zinc telluride (ZnTe) (F4̄3m, #216), (1 1 0) facet, d_slab = 4.3 Å; PBE (remark: doubtful: it includes the strain energy of another functional's geometry); specific surface energy 0.18 J m-2 [experiment: surface energy 0.56 J/m² ((110) face, fracture energy, fracture experiments)]
CuI (P3m1), sheet, 3 layers; PET-MAD-S 1.6+D3(BJ) (machine-learned potential); cleaving energy 0.32 J m-2